Computed values

Compound, System, Theory, Remark, IR intensity per cell with the field normal to the surface [km/mol]
α-cristobalite SiO2(101) with 4.9 single silanols per nm², "band of the skeletal bend at O bonded to C and Hf (mixed with the skeletal bend at Hf bonded to two Cl and four O; one mode per cell) at the reacting site after the step O-HfCl3* + HCOOH → O-HfCl2(O2CH)* + HCl (earlier: HfCl4 binds at O-H and loses Cl as HCl), 1.6 nm² cell", rev-vdW-DF2, not checked against measurements; the product may have lower forms, 1.8